First-principles data

When trigonal HfTi4Se10 [P-3m1, no. 164] ((0001) biaxial strain, ε = +0.8%) is calculated with PBE+D3(BJ), the lattice constant a is 3.563 Å, the unit-cell parameter c is 29.26 Å, the D_calc is 5.986 g/cc, the average distance from each atom to its closest neighbor is 2.575 Å, the minimum first-shell distance around Ti is 2.557 Å and the longest center-to-vertex distance in the Ti coordination polyhedron is 2.559 Å.

We ran PBE on spinel ZnNi2O4 (treated as non-magnetic) and found that its lattice constant a is 8.279 Å, its D_calc is 5.777 g/cc and its average distance from each atom to its closest neighbor is 1.966 Å.

When orthorhombic Mg3ZnO4 [Pmm2, no. 25] ((010) biaxial strain, ε = +0.75%) is calculated with PBEsol, the lattice constant a is 3.518 Å, the unit-cell edge length b is 4.208 Å, the unit-cell parameter c is 6.070 Å, the D_calc is 3.739 g/cc, the average distance from each atom to its closest neighbor is 2.022 Å and the minimum first-shell distance around O is 2.015 Å.

When rhombohedral GaAlSb2 [R3m, no. 160] ((0001) biaxial strain, ε = +2%) is calculated with PBEsol, the lattice constant a is 4.430 Å, the unit-cell parameter c is 21.05 Å, the D_calc is 4.737 g/cc, the average distance from each atom to its closest neighbor is 2.665 Å, the minimum first-shell distance around Ga is 2.657 Å and the longest center-to-vertex distance in the Ga coordination polyhedron is 2.692 Å.

When Si5C3Ge2 [R3m] is calculated with PBEsol, the lattice constant a is 3.044 Å, the unit-cell parameter c is 50.48 Å, the D_calc is 3.955 g/cc and the average distance from each atom to its closest neighbor is 2.086 Å.

We ran PBEsol on orthorhombic MnPdF4 [Cmmm, no. 65] (ferromagnetic) and found that its lattice constant a is 7.000 Å, its unit-cell edge length b is 7.049 Å, its unit-cell parameter c is 3.213 Å, its D_calc is 4.972 g/cc and its average distance from each atom to its closest neighbor is 2.029 Å.

When monoclinic Ag3CuNi2Sn2 [Pm, no. 6] is calculated with r2SCAN, the lattice constant a is 5.152 Å, the unit-cell edge length b is 4.442 Å, the unit-cell parameter c is 5.573 Å, the D_calc is 9.664 g/cc, the average distance from each atom to its closest neighbor is 2.669 Å and the angle β between the conventional lattice vectors a and c is 91.64 degrees.

When rhombohedral GeSi9 [R3m, no. 160] ((0001) biaxial strain, ε = -1.5%) is calculated with PBE, the lattice constant a is 3.828 Å, the unit-cell parameter c is 47.84 Å, the D_calc is 2.670 g/cc, the average distance from each atom to its closest neighbor is 2.354 Å, the minimum first-shell distance around Ge is 2.371 Å and the longest center-to-vertex distance in the Ge coordination polyhedron is 2.419 Å.

When monoclinic HfNb2TiO8 [Pm, no. 6] (-1.2% [100] uniaxial strain) is calculated with r2SCAN, the lattice constant a is 4.741 Å, the unit-cell edge length b is 3.044 Å, the unit-cell parameter c is 9.660 Å, the D_calc is 6.434 g/cc, the average distance from each atom to its closest neighbor is 1.992 Å and the minimum first-shell distance around Ti is 1.947 Å.

When hexagonal BaMn9As5 [P63/mmc, no. 194] is calculated with PBE, the lattice constant a is 7.169 Å and the unit-cell parameter c is 10.69 Å.

We ran PBEsol on rhombohedral InVCGe [R3m, no. 160] and found that its lattice constant a is 3.743 Å, its unit-cell parameter c is 18.37 Å, its D_calc is 5.596 g/cc and its average distance from each atom to its closest neighbor is 2.064 Å.

We ran PBE on Pb2SnSe3 [P-3m1] (at 4 GPa) and found that its lattice constant a is 4.255 Å, its unit-cell parameter c is 10.43 Å, its D_calc is 7.819 g/cc, its average distance from each atom to its closest neighbor is 2.998 Å, its minimum first-shell distance around Pb is 3.028 Å and its longest center-to-vertex distance in the Pb coordination polyhedron is 3.034 Å.

When monoclinic Rb3KCr2O5 [C2/c, no. 15] is calculated with PBE+U, the lattice constant a is 7.589 Å, the unit-cell edge length b is 17.32 Å, the unit-cell parameter c is 7.041 Å and the angle β between the conventional lattice vectors a and c is 100.6 degrees.

When rhombohedral PbHgSeTe [R3m, no. 160] (under 1.5 GPa pressure) is calculated with r2SCAN, the lattice constant a is 4.333 Å, the unit-cell parameter c is 20.74 Å, the D_calc is 9.073 g/cc, the average distance from each atom to its closest neighbor is 2.983 Å, the minimum first-shell distance around Hg is 2.970 Å and the longest center-to-vertex distance in the Hg coordination polyhedron is 2.985 Å.

We ran PBEsol on monoclinic MnFePd3Co3 [P2/m, no. 10] and found that its lattice constant a is 5.227 Å, its unit-cell edge length b is 3.675 Å, its unit-cell parameter c is 5.250 Å, its D_calc is 9.993 g/cc, its average distance from each atom to its closest neighbor is 2.563 Å and its angle β between the conventional lattice vectors a and c is 91.24 degrees.

We ran PBE on monoclinic NaCo5O3F5 [Cm, no. 8] (+1.5% [010] uniaxial strain) (remark: not the ground state) and found that its lattice constant a is 10.56 Å, its unit-cell edge length b is 6.083 Å, its unit-cell parameter c is 6.212 Å, its D_calc is 4.621 g/cc, its average distance from each atom to its closest neighbor is 1.976 Å and its minimum first-shell distance around O is 1.848 Å.